Simulation summary

crystal & system & theory & remark & reaction energy from the separated reactants to the adsorbed products [eV] \\
\hline
amorphous HfO$_{2}$ with 6.7 × 10¹⁴ F atoms/cm² & reaction MoCl5 → MoCl4* + Cl* at a full inhibitor layer of butanethiol (bound by BuSH + F* → C4H9S* + HF; 4.2 per nm²), less one molecule per cell,, lateral cell area: 1.19 nm² & r2SCAN+rVV10 & not checked against measurements; in the adsorbed product the ligand only bridges to the surface; one patch of a glass that a learned potential made; the slab has a lower form & -0.38 \\